{"compound": "rhombohedral magnesium cyanamide (MgCN2)", "space_group": "R-3m", "system": "-1.5% biaxial strain in the (11-20) plane", "method": "LDA", "hole effective mass (harmonic mean over directions) [m_e]": 1.131, "energy relative to the unstrained structure [meV atom⁻¹]": 4.647, "mean in-plane stress σ_∥ (positive = tensile) [GPa]": -4.825}
{"compound": "cubic NaBaPbNbO6", "space_group": "F-43m", "method": "GGA-PBEsol", "remark": "doubtful", "hole effective mass (harmonic mean over directions) [m_e]": 1.507}
{"compound": "rhombohedral InSbSe2", "space_group": "R3m", "method": "r²SCAN+rVV10", "heat of formation [eV atom⁻¹]": -0.30}
{"compound": "tetragonal zinc tin selenide Zn3SnSe4", "space_group": "I-42m", "method": "PET-OMat-S (machine-learned potential)", "V/N [Å3/atom]": 27.0}